At the AM05 level, RuPdO2 (R-3m) shows a density of states within about 0.2 eV of the Fermi energy of 0.721 states/eV per atom and an average Fermi velocity of 3.385 10⁵ m/s.
At the r2SCAN meta-GGA level, Ti₄C₂SnP (P6̄m2, hexagonal) shows a density of states within about 0.2 eV of the Fermi energy of 0.320 states/eV per atom.
At the TASK level, Rh₂CaO₆ (P3̄1m, trigonal) shows a density of states within about 0.2 eV of the Fermi energy of 0.488 states/eV per atom, an electron spin polarization in an energy window around E_F of -72.46 % and a maximum spin magnetic moment on a single atom of 1.042 μB.
At the TM level, Al₂CuAg (P6₃mc, hexagonal) (using the IrCuAl₂ cell parameters) shows a density of states within about 0.2 eV of the Fermi energy of 0.207 states/eV per atom.
According to rVV10, Sn₂HfSe₆ (R3̄, rhombohedral) (pressure: 2 GPa) has a density of states within about 0.2 eV of the Fermi energy of 0.314 states/eV per atom.
According to PBEsol+SOC, Cu₆MoTi (P4/mmm, tetragonal) has a density of states within about 0.2 eV of the Fermi energy of 0.552 states/eV per atom.
According to DFT-LDA, PbCo₂Mn (Fm3̄m, cubic) has a density of states within about 0.2 eV of the Fermi energy of 0.369 states/eV per atom, an average Fermi velocity of 5.042 10⁵ m/s, an electron spin polarization in an energy window around E_F of 60.23 % and a maximum spin magnetic moment on a single atom of 3.093 μB.
At the HSE06 hybrid DFT level, SnIn₃ (Pm3̄m, cubic) (remark: doubtful) shows a density of states within about 0.2 eV of the Fermi energy of 0.353 states/eV per atom.
According to DFT (PBEsol), Cu2ZnSnSe3Te (Cm) (-2.4% biaxial strain in the (001) plane) has a density of states within about 0.2 eV of the Fermi energy of 0.083 states/eV per atom, a strain energy of 6.076 meV/atom and a mean in-plane stress σ_∥ (positive = tensile) of -1.726 GPa.
According to r2SCAN+SOC, Mo₂W₂TaC₅ (P3m1, trigonal) has a density of states within about 0.2 eV of the Fermi energy of 0.263 states/eV per atom.
At the HSE06 hybrid DFT level, Ag4Zn2InGa (Cmmm) (+1.5% uniaxial strain along [001]) shows a density of states within about 0.2 eV of the Fermi energy of 0.248 states/eV per atom.
According to DFT-LDA, Co₂IrNb (P4/mmm, tetragonal) (biaxially strained by +1.6% in the (110) plane) has a density of states within about 0.2 eV of the Fermi energy of 0.857 states/eV per atom, an average Fermi velocity of 3.168 10⁵ m/s, a strain energy of 11.33 meV/atom and a mean in-plane stress σ_∥ (positive = tensile) of 8.989 GPa.
At the DFT-LDA level, Au₂InSb (R3̄m, rhombohedral) (uniaxial strain ∥ [11̄00]: +2.4%) (remark: doubtful: it relaxed to a cell whose proportions differ from the given one's by over 8%) shows a density of states within about 0.2 eV of the Fermi energy of 0.421 states/eV per atom, an average Fermi velocity of 11.05 10⁵ m/s, a strain energy of 2.708 meV/atom and a uniaxial stress (+ tensile, − compressive) of -1.069 GPa.
At the mBEEF level, Ta2InC (R3m) (on the lattice of Hf2InC) shows a density of states within about 0.2 eV of the Fermi energy of 0.412 states/eV per atom and an average Fermi velocity of 4.738 10⁵ m/s.
At the mBEEF level, AgPdZr (I4mm, tetragonal) shows a density of states within about 0.2 eV of the Fermi energy of 0.399 states/eV per atom and an average Fermi velocity of 5.108 10⁵ m/s.
At the r2SCAN meta-GGA level, AlZnMg (F4̄3m, cubic) shows a density of states within about 0.2 eV of the Fermi energy of 0.333 states/eV per atom, an average Fermi velocity of 10.39 10⁵ m/s, an intraband plasma frequency ω_p (isotropic average) of 7.330 eV and a direction-averaged ρλ of 10.35 10⁻¹⁶ Ω m².
According to DFT-LDA, YSc2S3 (P-3m1) has a density of states within about 0.2 eV of the Fermi energy of 0.468 states/eV per atom.
At the DFT-LDA level, In₂AlMg (I4̄m2, tetragonal) (biaxially strained by +1.5% in the (001) plane) shows a density of states within about 0.2 eV of the Fermi energy of 0.392 states/eV per atom, an average Fermi velocity of 12.27 10⁵ m/s and a mean in-plane stress σ_∥ (positive = tensile) of 0.969 GPa.
According to vdW-DF, CuLiBaSi (R3m, rhombohedral) (using the BaPdCuSi cell parameters) has a density of states within about 0.2 eV of the Fermi energy of 0.390 states/eV per atom and an average Fermi velocity of 4.733 10⁵ m/s.
At the DFT (PBEsol) level, CoRu3Ni4 (P4/mmm) shows a density of states within about 0.2 eV of the Fermi energy of 1.490 states/eV per atom, an electron spin polarization in an energy window around E_F of -24.66 %, a Voigt–Reuss–Hill shear modulus of 124.4 GPa, an E_VRH of 323.4 GPa, an elastic constant C11 of 420.6 GPa and an elastic constant C12 of 194.2 GPa.
According to r2SCAN+rVV10, Zn₂Ni₂NbTi (P3̄m1, trigonal) (+2% strain along the [11̄00] axis, no transverse cell relaxation) has a density of states within about 0.2 eV of the Fermi energy of 0.427 states/eV per atom, a strain energy of 4.757 meV/atom and a uniaxial stress (+ tensile, − compressive) of 5.651 GPa.
According to DFT (PBEsol), Ru₂LaSiAs (I4mm, tetragonal) (biaxially strained by +0.5% in the (001) plane) has a density of states within about 0.2 eV of the Fermi energy of 0.442 states/eV per atom, a strain energy of 0.811 meV/atom and a mean in-plane stress σ_∥ (positive = tensile) of 1.561 GPa.
According to rVV10, TaSe₂ (R3̄m, rhombohedral) has a density of states within about 0.2 eV of the Fermi energy of 0.584 states/eV per atom and an average Fermi velocity of 4.622 10⁵ m/s.
At the r2SCAN meta-GGA level, SrYZn (I4/mmm) shows a density of states within about 0.2 eV of the Fermi energy of 1.376 states/eV per atom.